Simulation summary

According to PBEsol, harmonic, BiKO₆Sr₃ (R-3c) (element: Sr) has a DFT-PBEsol per-axis ⟨u²⟩^(1/2) of Sr at T = 298 K of 0.092 Å.